Calculated properties

- Rb2HgSnTe4 [I-42m], Ca substituting for Rb, 1 in 8: HSE06 (remark: doubtful) substitution energy 0.00 eV